First-principles data

At the PBEsol level, HfTi2N3 (P-3m1) shows an elastic constant C33 of 491.1 GPa, an elastic constant C44 of 213.5 GPa, a Poisson's ratio (Hill average) of 0.234, a longitudinal speed of sound in a polycrystal of 7.808 km/s, a transverse speed of sound in a polycrystal of 4.603 km/s and an elastic Debye temperature of 704.4 K.
At the PBE level, NiCuAl (I4mm) shows an elastic constant C33 of 181.5 GPa, an elastic constant C44 of 106.8 GPa and a Poisson's ratio (Hill average) of 0.384.
At the PBE level, AlIn2GaO6 (R3) shows an elastic constant C33 of 230.8 GPa, an elastic constant C44 of 67.80 GPa, a highest zone-centre vibration of the computed cell of 629.3 cm⁻¹, an energy of mixing from AlGa3O6 and AlIn3O6 in the R3 structure of 11.14 meV/atom, a Poisson's ratio (Hill average) of 0.290 and a longitudinal speed of sound in a polycrystal of 6.494 km/s.
According to PBEsol, ScTi3N4 (R-3m) has an elastic constant C33 of 514.6 GPa and an elastic constant C44 of 212.6 GPa.
According to PBE, YCuCoP2 (I-4m2) has an elastic constant C33 of 206.5 GPa and an elastic constant C44 of 88.42 GPa.
According to LDA, WC-type ZrTe has an elastic constant C33 of 215.5 GPa and an elastic constant C44 of 117.3 GPa.
According to PBE, ScV2N2Br (P-6m2) has an elastic constant C33 of 374.1 GPa, an elastic constant C44 of 31.06 GPa, a Poisson's ratio (Hill average) of 0.304, a longitudinal speed of sound in a polycrystal of 6.630 km/s, a transverse speed of sound in a polycrystal of 3.519 km/s and an elastic Debye temperature of 496.1 K.
At the LDA level, MoPI (P6_3mc) shows an elastic constant C33 of 143.3 GPa and an elastic constant C44 of 38.11 GPa.